DFT results

rock-salt MgO with 1 Be for Mg in 16 formula units ((111) film clamped to the lattice of TiN, space group Cm, pseudocubic axes a ≤ b ≤ c) was studied in DFT (LDA) (remark: not checked against measurements; includes local shifts around the defects), where its mean polar displacement of Mg along a equals 0.017 Å, its mean polar displacement of Mg along b equals 0.017 Å, its mean polar displacement of Mg along c equals 0.017 Å and its ionic polarization from formal charges equals 11.1 μC/cm².

Cr on Si's site in β-Si3N4 [P63/m] (charge -1, spin 3/2, about Cs symmetry, nucleus: N with 2 Si at 1.68 Å and 1 Cr at 1.89 Å, 1.89 Å from the atom with the most spin) was studied in DD-PBE0 on HSE06 geometries, where its isotropic ¹⁴N hyperfine coupling a equals -4.44 MHz, its axial ¹⁴N hyperfine coupling b (A∥ = a + 2b) equals 0.74 MHz, its quadrupole coupling eQVzz/h of ¹⁴N equals -1.86 MHz and its net spin on the atom (in its Voronoi cell) equals 0.028 electrons.

Within LAK on r2SCAN geometries, an O atom (bonded to 1 In and 3 Zn; to 1 In and 2 Zn without the defect; 3.60 Å from the defect) at an O vacancy holding one H (charge -1; as H on metal; the missing O was bonded to 3 In and 1 Zn; nearest metals Zn at 1.8 Å, In at 2.2 Å, In at 2.7 Å, In at 2.8 Å and In at 3.4 Å) in amorphous 2:1:1 indium-gallium-zinc oxide (remark: such values missed their lab check; a learned potential made the glass; it may ionize in a larger cell; metals trap two of the electrons, and in HSE06 such forms are almost never as stable as charge +1) is found to have a quadrupole coupling C_Q of ¹⁷O of -2.29 MHz.

Within transition-state theory with Eckart tunneling on PBE0-D3(BJ)//ωB97X-D3(BJ) (ωB97X-V for some structures), the gas-phase reaction Ru(C6H6) + Si(NH2)4 → RuH(NHSi(NH2)3)(C6H6) (second reactant: a molecular model of an amino group; surface modeled: silicon nitride) (remark: not checked against measurements; in ωB97M-V at 300 °C it's limited by collisions, so only an upper bound; another of the model's groups binds in the highest saddle, which may lie too low; needs a change of spin, so may be far slower; overstated, as the saddle lies below the reactants) is found to have a log10 of the rate constant in cm³ molecule⁻¹ s⁻¹ (100 °C, singlet path, high-pressure limit) of -9.5, a log10 of the rate constant in cm³ molecule⁻¹ s⁻¹ (200 °C, singlet path, high-pressure limit) of -9.5, a log10 of the rate constant in cm³ molecule⁻¹ s⁻¹ (300 °C, singlet path, high-pressure limit) of -9.5 and a log10 of the rate constant in cm³ molecule⁻¹ s⁻¹ (400 °C, singlet path, high-pressure limit) of -9.5.